Computed values

the aqueous oxidation of the Ge-Si bond of GeH2F-SiH3 (a cluster model of SiGe) by HO2⁻, 3 further explicit waters, etchant at 1 mol/L, multistep oxidation | ωB97M-V/SMD//B3LYP-D4 (remark: this method missed its lab check; no saddle was found, so a constrained structure stands in for it) | electronic energy of TS1 (Ge–O bond formation) relative to the isolated reactants -29.7 kJ mol⁻¹ | electronic energy of TS3 (Ge-Si bond cleavage) relative to the separated reactants -54.9 kJ mol⁻¹
O at the Σ17 (530)[001] symmetric tilt grain boundary in bcc W, 1.14 solute atoms per nm² | PBEsol (remark: the same calculation in r2SCAN missed its lab check) | strongest-binding-site segregation energy, relative to the most stable site in bulk W (negative if bound) -2.82 eV
clean rutile SnO2(110) slab, ordered monolayer of the phosphonic acid C2H7O3P (R-PO(OH)2 → RPO3H* + H*, R = ethyl, H* on a surface anion) | rev-vdW-DF2 (remark: not checked against measurements; sensitive to the slab's thickness; a small difference, which magnifies errors; at one density or more, a proton has passed between the heads, so the equation gives their average form; at one density or more, protons moved, so the layer isn't quite the equation's product) | differential reaction energy per molecule from 2.33 to 3.11 molecules/nm² (negative = favorable) -1.9 eV
gaseous GeF(NH2), name: amidofluorogermanium | G0W0@ωB97X-D3(BJ)//ωB97X-D3(BJ) | binding energy of occupied level 1 counted down from the HOMO, degenerate levels counted once 10.4 eV | binding energy of occupied level 2 counted down from the HOMO, degenerate levels counted once 10.6 eV | binding energy of occupied level 3 counted down from the HOMO, degenerate levels counted once 14.0 eV | binding energy of occupied level 4 counted down from the HOMO, degenerate levels counted once 14.9 eV | binding energy of occupied level 5 counted down from the HOMO, degenerate levels counted once 17.1 eV | binding energy of occupied level 6 counted down from the HOMO, degenerate levels counted once 17.9 eV
GaAs (110) surface, bare before adsorption, with 4.4 × 10¹⁴ Br atoms/cm² adsorbed, removal of one surface atom as GaBr3(g), surface area of 1.35 nm² per cell | rev-vdW-DF2//r2SCAN+rVV10 (remark: not checked against measurements; a rebuilt layer, which a real surface needn't reach; an upper bound) | removal energy at the easiest site found, with any ligands taken from the surface 2.80 eV
cubic BN (space group No. 216), nitrogen recoil atom, primary knock-on atom with 4 bonds to B, initial kinetic energy 56.3 eV, directed along [0.32 -0.48 1], 26° from head-on with a bonded neighbor, aimed 0.6 Å wide of the N atom 4.4 Å ahead, one 184-atom simulation at 0 K | PBEsol on r2SCAN geometries (remark: not checked against measurements) | total formation energy of the relaxed residual defects 14.76 eV
a shorted capacitor of wurtzite Al0.67Sc0.33N (0001) between Mo(110) electrodes, 8 cation planes thick, ordered alloy with zigzag chains of the rarer cation, bcc Mo strained to fit the film, abrupt single-domain model, with Ta in place of the metal of the electrode's first plane at its top interface, polarized away from the top interface, at the interface that the polarization points toward | r2SCAN+rVV10 (remark: not checked against measurements) | number of contacts per unit area between film N and electrode Mo atoms 1.2 per nm² | shortest distance from a film nitrogen atom to an electrode molybdenum atom 2.61 Å | average N(film)–Mo(electrode) contact distance 2.61 Å | number of contacts per unit area between film Al and electrode Mo atoms 19.3 per nm² | shortest distance from a film aluminum atom to an electrode molybdenum atom 2.75 Å | average Al(film)–Mo(electrode) contact distance 3.00 Å
single He atom on a pristine freestanding 1H-MoSe2 monolayer | r2SCAN+rVV10 | ΔE_ZPE from the free gas to the transition state for permeation 0.086 eV